Calculated properties

| compound | symmetry | system | functional | remark | result |
|---|---|---|---|---|---|
| ferroelectric Pca2_1 Hf0.5Zr0.5O2(111) film sandwiched between Ru(0001) electrodes under short-circuit conditions | - | 6 cation planes thick, ordered alloy, hcp Ru strained to fit the film, abrupt single-domain model, polarization counted from cubic fluorite, with Zn in place of all the outermost cations and 1 O removed for each outermost cation at its top interface, polarized away from the top interface | r²SCAN+rVV10 | not checked against measurements | change in conduction band offset at the top electrode relative to the stoichiometric interface 1.14 eV |
| rutile tin dioxide | #136 | Zn-on-Sn substitution, charge +2, spin 2, about C2v symmetry, nucleus: O with 1 Zn at 2.08 Å and 2 Sn at 2.19 Å, 2.9 Å from the atom with the most spin, mean of 2 alike | r²SCAN on HSE06 geometries | a lower, rearranged state exists; in a test radical the isotropic part was over 25% off the all-electron value | ¹⁷O isotropic hyperfine coupling constant -21.1 MHz; electron–nuclear dipolar coupling constant T for ¹⁷O (A∥ = A_iso + 2T) -24.8 MHz |
| tetragonal Mo2N (dimolybdenum nitride) | #141 | Os interstitial migration | DFT (r2SCAN) | not checked against measurements; the host's order may not be its lowest; the perfect host can distort, which makes this less sure; the ideal crystal is unstable in this method; a lower, disordered structure isn't counted | 3D migration barrier 1.14 eV; highest saddle-point energy along the Os diffusion path relative to bulk Os 7.33 eV |
| Co atom inserted into amorphous Ge2As3Se5 | - | 0 charge state, average over supercells | DFT (r2SCAN) | not checked against measurements; a learned potential made the glass; the guest binds to a flaw of the glass in some cells; charge or spin leaves the guest in some cells; an electronic state is unsure; a lower path may be missing | migration barrier over 10 Å from the lowest-energy site 1.24 eV |
| C diffusion along the Σ5 (310)[001] symmetric tilt grain boundary in fcc Ir | - | - | DFT (PBEsol) | the same calculation in r2SCAN missed its lab check | carbon interstitial migration energy in the [001] direction 0.77 eV; carbon interstitial migration energy in the [1-30] direction 1.08 eV |
| V_O+NH near the interface of amorphous HfO2 on amorphous In2O3 | - | at a depth of 0.0 Å in amorphous HfO2 from interface 1 | hybrid DFT (HSE06) | one site in one model; a lower state of another sort isn't counted; a lower structure may be missing; the passivant doesn't stay bonded at the defect; the defect moves or rebonds away from this site; includes a wider rearrangement of the stack; its depth differs with its charge; not checked against measurements | binding energy relative to an isolated NH radical (positive if bound) with the Fermi level at the valence band maximum of amorphous In2O3 7.98 eV |
| thermal ALD of Rh on Rh(111) from Rh(MeCp)(chd), then HCHO | - | doses: 10 Pa for 2 s then 100 Pa for 10 s, with 5 s purges, chd: 1,3-cyclohexadiene | a mean-field microkinetic model on rev-vdW-DF2 (worse than guessing on published processes) | this model missed its lab check; the model has no sink for the precursor's carbon, so any that stays limits growth; no growth of Rh, with solid C favoured; that may be false, as this functional puts deposition too far uphill | net per-cycle Rh growth at 100 °C 0.00 atoms/nm² |
| A-lanthanum oxide | - | C-on-O substitution, N↑ − N↓ equivalent to 1 μB at q = -1 and 0 μB at q = -2 | HISS | this method missed its lab check | trap level Et − Ev (−1/−2) 4.37 eV; trap depth Ec − Et (−1/−2) 1.53 eV |
| α-cristobalite SiO2(101) with a single-silanol density of 4.9 nm⁻² | - | band of the O-H stretch of OH bonded to Si and Y (one mode per cell) at the reacting site before the step Y-O-H* + HfCl4 → Y-O-HfCl3* + HCl (earlier: YCp3 binds at O-H and loses Cp as CpH, then H2O replaces the grafted group's Cp with OH, releasing CpH (twice)), in-plane cell area of 1.6 nm² | DFT (PBEsol) | one OH had gained or lost an atom beforehand, which the equation doesn't show | d_avg of the bonds involved in the stretching mode 0.971 angstrom |
| tetragonal TaAs (tantalum arsenide) | #109 | freestanding 1.17-nm-thick (001)-oriented thin film, 8 atomic layers thick, inequivalent surfaces, Ta-terminated top covered by an ordered hydrogen overlayer at 8.4 atoms nm⁻², T = 300 K, current ∥ the less conductive in-plane ⟨100⟩ axis | PBEsol on rescaled r²SCAN geometries | not checked against measurements | ballistic conductance per unit width for a Fermi level shift of -0.2 eV 4.79 G₀/nm; ballistic conductance per unit width for a Fermi level shift of -0.1 eV 4.56 G₀/nm; ballistic conductance per unit width for a Fermi level shift of +0.1 eV 3.89 G₀/nm; ballistic conductance per unit width for a Fermi level shift of +0.2 eV 2.66 G₀/nm |
| monoclinic hafnium oxide | - | oxygen–hafnium divacancy, O site type: 3 × Hf at mean 2.08 Å, spin polarization 1 μB at q = +1 and 0 μB at q = 0 | hybrid DFT (HSE06) | such values missed their lab check | relaxation energy in charge state +1, from the equilibrium geometry of charge state 0 1.53 eV; Huang–Rhys factor in charge state +1, starting from the geometry of charge state 0 63; effective harmonic phonon energy of the q = +1 potential energy curve in the +1/0 configuration coordinate diagram 21 meV; relaxation energy in charge state 0, from the equilibrium geometry of charge state +1 1.64 eV; Huang–Rhys factor in charge state 0, starting from the geometry of charge state +1 53; effective harmonic phonon energy of the q = 0 potential energy curve in the +1/0 configuration coordinate diagram 27 meV |
| interstitial O at the Σ7 (21-30) twin boundary in WC-type TaN | - | lowest-energy interstitial site, one solute atom per 0.90 nm² | DFT (r2SCAN) | not checked against measurements | segregation energy from the TaN lattice interior, interstitial reference site (negative = stable segregation) -4.00 eV |
| OH/H co-terminated Si(100)-(2×1), one of each per dimer, OH aligned on one side of the row | - | recoil ejection of H from the surface, single recoil event of 3.692 eV, H knocked outward at 0° to the surface normal, starting 0.64 Å below the highest atom, 1 H-Si bond to the substrate, 1.18 nm² supercell at 0 K | r²SCAN molecular dynamics | - | H restoring force (t = 2.14 fs) 2.85 eV/Å; H restoring force (t = 4.92 fs) 2.33 eV/Å; H restoring force (t = 9.04 fs) 0.80 eV/Å; H restoring force (t = 14.85 fs) 0.34 eV/Å |
| ZnO (zinc oxide) | - | Sn-on-Zn substitution, N↑ − N↓ equivalent to 0 μB at q = +2 and 1 μB at q = +1 | HISS | - | total mass-weighted distortion ΔQ (+2/+1) 1.26 amu^½ Å; largest atomic displacement between the +2 and +1 charge states 0.12 angstrom |
| tetragonal RuO2 (ruthenium dioxide) | #136 | N interstitial migration, in its equilibrium configuration N kicks out a host O atom and occupies its site | RPBE + harmonic transition-state theory on rescaled r²SCAN geometries and vibrations | not checked against measurements; run without spin, though r2SCAN would give the crystal moments; most of the impurity would be trapped at vacancies, so a measured diffusivity would be lower | log₁₀ D (D in m²/s) at 100 °C -23.7; log₁₀ D (D in m²/s) at 400 °C -16.1; log₁₀ D (D in m²/s) at 800 °C -12.5; diffusion Ea (local Arrhenius slope, 400 °C) 1.28 eV; log₁₀[D₀/(m² s⁻¹)] at 400 °C -6.5 |
| oxygen transfer to the surface (HCO* → CH* + O*) on Si-terminated Mo3Si(110) with an initial Si adatom density of 17.7 nm⁻² | - | in-plane cell area 1.35 nm² | r²SCAN+rVV10//rev-vdW-DF2 | not checked against measurements; the surface itself rearranges; an adsorbed state may be short-lived; the search may have missed a lower arrangement of the layer | reaction energy relative to isolated adsorbed species, without coadsorbate interactions -2.06 eV |